DFT results

r2SCAN gives the (130) surface plane of Cr3CN [Cmcm] a surface energy of 1.8 J/m2. r2SCAN+U+rVV10 gives the (10-10) surface plane of CrTi2O6 (chromium titanium oxide) [P-31m] a surface energy of 1.1 J/m2. r2SCAN+rVV10 predicts that the (103) surface plane of Fe-Rh-Ga compound FeRh5Ga4 [P4/mmm] has a surface energy of 2.1 J/m2. r2SCAN gives the (122) surface plane of PbTiO3 (lead titanium oxide) [Amm2] a surface energy of 0.9 J/m2. r2SCAN predicts that the (11-1) surface of SrPd6HgBi4 [P-1] has a surface energy of 0.7 J/m2. r2SCAN predicts that the (111) surface of KAlO2 [Fd-3m] has a surface energy of 0.9 J/m2. r2SCAN gives the (101) surface plane of LaB5C [P4mm] a surface energy of 1.1 J/m2. RPBE predicts that the (110) surface of Pd3Au5 [Cmmm] has a surface energy of 0.9 J/m2. r2SCAN gives the (101) surface plane of KNaLaNbO5 [P4/nmm] a surface energy of 0.6 J/m2. r2SCAN+rVV10 predicts that the (102) surface plane of AgCu2GeTe4 [I-42m] has a surface energy of 0.5 J/m2. r2SCAN predicts that the (10-10) surface of Tc3Co [P63/mmc] has a surface energy of 2.7 J/m2. r2SCAN+rVV10 predicts that the (001) surface plane of BaCdSe2 (barium cadmium selenide) [Pnma] has a surface energy of 0.6 J/m2. r2SCAN predicts that the (01-12) surface of Nb7Rh6 [R-3m] has a surface energy of 2.4 J/m2. r2SCAN predicts that the (110) surface plane of Al32PN31 [P-43m] has a surface energy of 2.2 J/m2. r2SCAN predicts that the (101) surface plane of K2MgSnS4 (potassium magnesium tin sulfide) [I-4] (remark: perhaps lowered by a distortion) has a surface energy of 0.4 J/m2. rev-vdW-DF2 predicts that the (01-11) surface plane of delta-Sb2Te has a surface energy of 0.5 J/m2. r2SCAN+rVV10 gives the (100) surface plane of MgZn3Te4 (magnesium zinc telluride) [P-4m2] a surface energy of 0.4 J/m2. r2SCAN predicts that the (121) surface of Ba8BiRh7F40 [P-1] (remark: may be polar) has a surface energy of 0.7 J/m2. r2SCAN gives the (100) surface of K2ZnSnTe4 [I-42m] a surface energy of 0.2 J/m2. r2SCAN gives the (01-12) surface of Ni3RhGa4 [R3] (no spin) a surface energy of 1.6 J/m2. r2SCAN+rVV10 predicts that the (30-1) surface plane of AuAl31Bi16Sb16 (gold aluminum bismuth antimonide) [C2] has a surface energy of 0.7 J/m2. r2SCAN gives the (121) surface plane of MgCd4Te5 (magnesium cadmium telluride) [I-4] a surface energy of 0.4 J/m2. r2SCAN+rVV10 gives the (111) surface plane of Er-Ag-Sn compound ErAgSn2 [P4/mmm] a surface energy of 0.9 J/m2. r2SCAN predicts that the (20-21) surface of Mn3Ni [P63/mmc] has a surface energy of 1.7 J/m2. r2SCAN gives the (20-21) surface plane of Cu-Hf-Ga compound Cu2HfGa [P63/mmc] a surface energy of 2.1 J/m2. r2SCAN predicts that the (101) surface of Ca8Ta11NbO38 [P2] has a surface energy of 1.0 J/m2. r2SCAN+rVV10 gives the (102) surface of Cs2RuO4 [Pnma] a surface energy of 0.3 J/m2. r2SCAN predicts that the (-111) surface plane of Sr3Ga3N5 (strontium gallium nitride) [P-1] has a surface energy of 1.0 J/m2. r2SCAN gives the (311) surface plane of face-centered cubic La a surface energy of 0.8 J/m2. r2SCAN gives the (010) surface plane of Ca-Au compound Ca2Au3 [Immm] a surface energy of 0.8 J/m2. r2SCAN gives the (041) surface of Y2AlH2 [Cmcm] a surface energy of 1.0 J/m2. r2SCAN predicts that the (111) surface of VCr [Pm-3m] has a surface energy of 2.9 J/m2.